{"formula": "HfZrO4", "sg": "Pc", "case": "La on Hf's site next to a vacancy of O, polar orthorhombic phase, Hf and Zr in alternate (001) planes, charge -2, spin 1/2, on the O site with 2 Hf and 1 Zr at a mean 2.11 Å, about C1 symmetry, nucleus: Zr with 7 O at 2.04 to 2.33 Å, 6.19 Å from the atom with the most spin", "xc": "r²SCAN on HSE06 geometries", "remark": "hardly checked against measurements for such a metal; the orbital term is left out, and may be large; the isotropic part lacks core polarization; in a test radical the isotropic part was over 25% off the all-electron value", "axial ⁹¹Zr hyperfine coupling b (A∥ = a + 2b) [MHz]": -3.59}